Ti5Sn3 (space group P63/mcm), Pb substituting for Sn, 1 in 12 by HSE06 => mean density of states in a window of roughly ±0.4 eV centred on E_F 0.514 states/eV per atom